Calculated properties

[SCAN] CoHf2 [Fm-3m]: density of states within about 0.2 eV of the Fermi level = 0.704 states/eV per atom, mean Fermi velocity = 4.161 10⁵ m/s
[RPBE] TiMoN2 [P4/mmm]: density of states within about 0.2 eV of the Fermi level = 0.574 states/eV per atom, mean Fermi velocity = 5.422 10⁵ m/s
[PBEsol] lanthanum nickel borocarbide [I4/mmm]: density of states within about 0.2 eV of the Fermi level = 0.368 states/eV per atom, Drude plasma energy (mean over directions) = 4.723 eV, Drude plasma energy (in the basal plane) = 5.061 eV, Drude plasma energy (along c) = 3.962 eV, resistivity times mean free path, ρλ (mean over directions) = 11.69 10⁻¹⁶ Ω m², resistivity times mean free path, ρλ (in the basal plane) = 9.828 10⁻¹⁶ Ω m²
[PBEsol] AgCuNiSn [Pmm2]: density of states within about 0.2 eV of the Fermi level = 0.411 states/eV per atom